First-principles data

RPBE predicts that C solute at the Σ5(310)[001] STGB in bcc W (one impurity atom per 0.79 nm²) (remark: the same calculation in r2SCAN missed its lab check) has a segregation energy from interstitial solution in bulk tungsten to the energetically most favourable site (negative if bound) of -2.59 eV. RPBE//r²SCAN+rVV10 gives the etch step (*NH)(*O)SiF2 + HF(g) → (*O)SiF3···*NH2 (HF adding across the Si-N back bond; once the site has reacted with 1 HF) on amorphous Si2N2O with 1.7 NH2, 3.4 OH and 3.4 NH per nm² (at the Si that starts bonded to F at 1.58, F at 1.60, O at 1.62 and N at 1.68 Å, 1.18 nm² cell) (remark: not checked against measurements; its edge-sharing tetrahedra may be unusually reactive; one patch of a glass that a learned potential made; one site of one small amorphous model; the surface is metastable, as it has a lower form) an energy of the product state with respect to the non-interacting reactants of 0.12 eV. CCSD(T)//ωB97X-D3(BJ) gives the gas-phase dissociation EtNH2 → C2H5 + NH2 (parent molecule: ethylamine) (remark: not checked against measurements) a D_0 of 3.56 eV. ωB97M-V/SMD//B3LYP-D4 predicts that the first intermediate in the aqueous cleavage of the Ge-F bond of Ge(OH)3-F by H2O2 (keeping its O-O bond) (3 further explicit waters, etchant at 1 mol/L, associative path; at this point: adduct) has a Wiberg bond index of the Ge–F bond to the leaving group of 0.55, an intrinsic atomic orbital (IAO) charge on the Ge center of 1.79 e and an IAO atomic charge on the departing F atom of -0.62 e. ωB97X-D3(BJ) predicts that gaseous Al(NEt2)2⁻ (singlet, anion of: bis(diethylamido)aluminium) has a q_Hirshfeld(Al) of -0.11 e and a Hirshfeld charge on each diethylamido ligand of -0.44 e. r²SCAN+rVV10 gives a free-standing (001) film of 6 cation layers cut from polar orthorhombic (Pca21) ZrO2 (polar axis c, 1×2 cell, with 2 × (OH⁻ added on the positive face and H⁺ added on the negative face), doped with 1 Al for Zr and 1 interstitial H per 53 Å² cell, dopants in the middle layers) (remark: not checked against measurements; sensitive to the arrangement of H; the k-mesh can miss a band edge) an ionisation energy EI on the P+ side of 6.93 eV, an ionization energy of the negative polar surface of 5.88 eV, an electron affinity (positive polarization face) of 2.76 eV, an EA of the negatively polarized surface of 1.71 eV and a calculated band gap (counting any surface states) of 4.17 eV. detailed balance with unit sticking on RPBE//rev-vdW-DF2 gives adsorbed cyclo-CH2CH2CH2CH2CHCH on the (10-15) surface of ruthenium (remark: the same calculation in rev-vdW-DF2 missed its lab check on binding energies) a log10 of the desorption rate constant in s⁻¹ at 200 °C of 10.5, a log10 of the desorption rate constant in s⁻¹ at 300 °C of 11.7 and a log10 of the desorption rate constant in s⁻¹ at 400 °C of 12.4. RPBE//rev-vdW-DF2 predicts that O2* → 2 O* on CH2CHCH2-precovered Rh(111) (3.0 CH2CHCH2/nm²) (lateral cell area: 1.01 nm²) has a reaction barrier measured from the adsorbed reactant of 0.07 eV and a reverse barrier height, Eb,rev, from products at infinite separation on the surface of 2.42 eV. r2SCAN meta-GGA predicts that Zr3As2 [Pnma] (r2SCAN structure, axes b < c < a) has a ballistic conductance per unit area across the (111) plane of 0.218 ×10¹⁵ S/m². r²SCAN+rVV10 predicts that polar orthorhombic HfO2 (space group Pca2_1) with 12.5% of the cations replaced by La and 6.25% by W (zero external stress, single Hf26La4W2O64 SQS cell, concerted ferroelectric switching by O migration across the cation layers via Pbcm) (remark: not checked against measurements) has a ΔEsw (switching barrier) of 163.4 meV per formula unit, an energy difference between the reversed and initial states at fixed dopant positions of -2.2 meV per formula unit and a spontaneous polarisation along c, taken as half the switched charge of 74.1 μC cm⁻². r²SCAN-D4/SMD//B3LYP-D4 gives the aqueous cleavage of the Si-O bond of Si-OH at a corner of the cube Si8O12, whose other corners bear H (a cluster model of SiO2) by HF with H3O⁺ (with 3 extra water molecules treated explicitly, 1 mol L⁻¹ preassembled etchant, via an associative pathway) (remark: this method missed its lab check; in ωB97M-V/SMD it lies below a neighboring minimum, so is no barrier from that side) a TS2 free energy referenced to the free reactants (H-transfer step, T = 25 °C) of 33.3 kJ mol⁻¹. DD-RSH-CAM gives bismuth-site potassium in ferroelectric Ta2Bi2SrO9 (remark: this charge state isn't settled) a r_min(K–O), charge state q = -2 of 2.64 angstrom and a Δr(K) from the lattice site, q = -2 of 0.57 angstrom.